{"formula": "La2SbO", "sg": "P4/nmm", "xc": "r²SCAN+rVV10", "main component V_zz of the EFG tensor at Sb [×10²¹ V/m²]": -0.66, "η_Q(Sb)": 0.00, "Sb quadrupolar coupling constant C_Q (absolute value) [MHz]": 8.64, "maximum antimony nuclear quadrupole resonance (NQR) frequency [MHz]": 2.59, "main component V_zz of the EFG tensor at O [×10²¹ V/m²]": -0.73, "η_Q(O)": 0.00}
{"formula": "Li2YReN4", "sg": "C2", "xc": "DFT-r2SCAN", "effective mass of electrons [m0]": 1.50}
{"formula": "lukkulaisvaaraite (Pd14Ag2Te9)", "xc": "DFT-r2SCAN", "11 component of the elastic stiffness tensor in Voigt notation [GPa]": 152, "12 component of the elastic stiffness tensor in Voigt notation [GPa]": 84.5, "13 component of the elastic stiffness tensor in Voigt notation [GPa]": 80.7, "33 component of the elastic stiffness tensor in Voigt notation [GPa]": 139, "44 component of the elastic stiffness tensor in Voigt notation [GPa]": 38.2, "66 component of the elastic stiffness tensor in Voigt notation [GPa]": 33.3}
{"formula": "intermetallic Sc3RuPd2Ga3", "sg": "P-62m", "xc": "DFT-r2SCAN", "Sc 3d electron count per atom (filled states)": 1.8, "mean energy of the filled scandium 3d states measured from the Fermi level [eV]": -2.19, "Ru 4d electron count per atom (filled states)": 7.5, "mean energy of the filled ruthenium 4d states measured from the Fermi level [eV]": -2.17, "Pd 4d electron count per atom (filled states)": 9.2, "mean energy of the filled palladium 4d states measured from the Fermi level [eV]": -3.70}
{"formula": "intermetallic RbKSr2Bi2", "sg": "P4mm", "xc": "r²SCAN + spin-orbit coupling", "E_g (r2SCAN+SOC) [eV]": 0.80}
{"formula": "V7Ru", "sg": "Im-3m", "xc": "DFT-r2SCAN", "main component V_zz of the EFG tensor at Ru [×10²¹ V/m²]": 0.00}
{"formula": "NaLi(NO3)2", "sg": "C2/c", "xc": "r²SCAN shifted to the HSE06 gap", "photon energy hν at the 1 per micron onset of direct absorption [eV]": 5.61, "calculated blueshift of the absorption onset from the bandgap [eV]": 0.60, "photon energy hν at the 10 per micron onset of direct absorption [eV]": 6.20, "α_dir(589 nm) [per μm]": 0.00, "ideal PCE at 0.5 μm absorber thickness (direct transitions only) [%]": 0.0}
{"formula": "intermetallic Pd5AuBi", "sg": "P4/mmm", "xc": "DFT-r2SCAN", "density of states at the Fermi level with spin-orbit coupling [per eV per atom]": 0.60}
{"formula": "In2ZnPt2RhZr3", "sg": "Amm2", "xc": "DFT-r2SCAN", "bulk modulus [GPa]": 143}
{"formula": "Hf3GeCN", "sg": "P-3m1", "xc": "DFT-r2SCAN", "heat of formation [eV per atom]": -1.19}
{"formula": "intermetallic Ti2CuAu2", "sg": "C2/m", "xc": "DFT-r2SCAN", "intraband plasma frequency [eV]": 2.14, "rms band velocity at the Fermi level [×10⁵ m/s]": 2.33, "ρλ [×10⁻¹⁶ Ω m²]": 28.3, "minimum plasma frequency [eV]": 1.96, "ω_p,max [eV]": 2.31, "ρλ product along the best axis [×10⁻¹⁶ Ω m²]": 21.2}
{"formula": "intermetallic Zn18Al11", "sg": "Cm", "xc": "DFT-r2SCAN", "Zn 3d electron count per atom (filled states)": 10, "mean energy of the filled zinc 3d states measured from the Fermi level [eV]": -7.81, "Al 3p electron count per atom (filled states)": 3.0, "mean energy of the filled aluminum 3p states measured from the Fermi level [eV]": -4.14}
{"formula": "Pd3CuGa2", "sg": "Ibam", "xc": "DFT-r2SCAN", "ħω_p (intraband, unscreened) [eV]": 5.21, "lowest of the three principal unscreened plasma energies [eV]": 4.81, "lowest plasmon energy ħω_pl [eV]": 14.53, "negative of the ratio of the real to the imaginary part of the permittivity at 633 nm": 0.28, "total solar absorptance of an opaque surface [%]": 40, "visible light transmission (VLT) through a 10 nm film [%]": 24}
{"formula": "rubidium manganese plutonium bromide (RbMnPuBr6)", "sg": "P-31c", "xc": "r²SCAN+U+rVV10", "net spin moment [μ_B/atom]": 0.00}
{"formula": "RbSrAsS4", "sg": "P21/m", "xc": "r²SCAN+rVV10", "hole mass along the b-axis [m0]": 0.38, "hole mass 2° off [10−1] [m0]": 12, "hole mass 19° off [101] [m0]": 22}
{"formula": "potassium zinc indium bromide (KZnInBr4)", "sg": "P21/m", "xc": "DFT-HSE06", "calculated energy gap [eV]": 3.99}